DFT results

We ran HISS on substitutional S replacing the dangling-bond N of the Ga3 back-bonded site near the HfO2–GaN(0001) interface (depth 1.2 Å in the GaN, N-polar (000-1) face against HfO2, interface 2) (remark: one site in one model; not checked against measurements) and found that its passivation reaction energy (negative if exothermic) exchanging atoms with orthorhombic S8 and N2 molecules (Fermi level at mid-gap of GaN) is -1.21 eV.